{"compound": "monoclinic Ba2BiSbO6", "method": "HSE06 hybrid DFT", "computed band gap E_g [eV]": 2.80}